First-principles data

orthorhombic copper germanate, Al_Cu, sublattice concentration 1/8 by r2SCAN+D3(BJ) (remark: not the ground state; doubtful) -> substitution energy E_sub -5.08 eV
Hg3Zn2Te5 [Cm], vanadium replacing Zn, sublattice concentration 1/6 by r2SCAN+D3(BJ)-ATM -> substitution energy E_sub 0.71 eV
Pb3SnS4 [Pm], Bi_Sn, sublattice concentration 1/4 by rVV10 (remark: doubtful) -> substitution energy E_sub 0.68 eV
In2Ga4P5As [P3m1], Pb substituting for Ga (site 2 of 4), 1 in 16 by r²SCAN -> substitution energy E_sub 1.99 eV
TiAu2 [I4/mmm], W_Ti, sublattice concentration 1/9 by GGA-PBEsol -> substitution energy E_sub 2.98 eV
Ti2Ag [I4/mmm], Cd substituting for Ti, 1 in 18 by HSE -> substitution energy E_sub 0.65 eV
FeSi2 [Cmce], Ir substituting for Fe (site 1 of 2), 1 in 8 by GGA-PBEsol -> substitution energy E_sub 0.44 eV
rhombohedral nickel carbide, Cl_C, sublattice concentration 1/8 by r²SCAN -> substitution energy E_sub 2.55 eV
Nb2Te [P4/nmm], I_Te, sublattice concentration 1/8 by HSE06+D3(BJ) -> substitution energy E_sub 0.81 eV
Ag2CuSbS4 [I-42m], Te_S, sublattice concentration 1/16 by optB86b-vdW (remark: doubtful: it includes the strain energy of another functional's geometry) -> substitution energy E_sub 0.67 eV
Sc9Ga3O2 [P-3m1], Pb_Ga (site 2 of 2), sublattice concentration 1/6 by r²SCAN -> substitution energy E_sub 0.40 eV
benitoite-type BaSi4O9, Pb_Si (4-fold site), sublattice concentration 1/8 by r²SCAN -> substitution energy E_sub 7.72 eV
Y3Ir2Ga9 [C2/m], In substituting for Ga (8-fold site), 1 in 18 by HSE -> substitution energy E_sub 0.61 eV
La5Pd2Al [Fmmm], Sn_Al, sublattice concentration 1/4 by HSE -> substitution energy E_sub -1.33 eV
Ca3YAl8 [P3m1], Na_Ca (next to 12 Al and 4 Ca), sublattice concentration 1/9 by MACE-MPA-0 (machine-learned potential) -> substitution energy E_sub 0.93 eV
LiNbO3-type lithium tantalate, Fe_Li, sublattice concentration 1/8 by TM (remark: doubtful: it includes the strain energy of another functional's geometry) -> substitution energy E_sub 4.13 eV